First-principles data

Within r2SCAN with half a core hole, an O atom (neighbours Ga at 1.87 Å (which has 4 O), Zn at 2.09 Å (3 O), In at 2.09 Å (6 O); 3.26 Å from the defect) at an O vacancy (charge 0; the missing O was bonded to 2 Ga and 1 Zn; nearest metals Ga at 2.3 Å, Zn at 2.7 Å, Ga at 3.1 Å, Ga at 3.2 Å and Zn at 3.5 Å) in amorphous InGaZnO4 (1 eV broadening, energy scale calibrated to ZnO's measured peak) (remark: such values missed their lab check; a learned potential made the glass; includes a lasting rearrangement of the glass) is found to have an onset of the O K-edge absorption (where the cross-section reaches 0.25 Mb) of 531.61 eV, a centroid of the O K-edge absorption (over 528 to 548 eV) of 538.45 eV, a peak energy of the O K-edge absorption (1st of 2 peaks) of 534.0 eV and a peak energy of the O K-edge absorption (2nd of 2 peaks) of 538.6 eV.